Computed values

- Pd$_2$Si (P-62m), Mn dissolved, chemical-potential range limited by precipitation of the pure elements or by vacancies forming spontaneously, without other compounds as competing phases: PBEsol on r2SCAN geometries (remark: the same calculation in r2SCAN missed its lab check) Pd-rich equilibrium activation enthalpy of diffusion via V_Pd, with its most stable site as the zero of energy 4.37 eV, equilibrium activation energy Q for diffusion via Pd vacancies in the Si-rich limit, measured from its lowest-energy site 1.86 eV